ThTlTe2Br in P21/m
functional: PBEsol
lowest optical-branch frequency at the BZ center (negative for an imaginary mode): 16.42 1/cm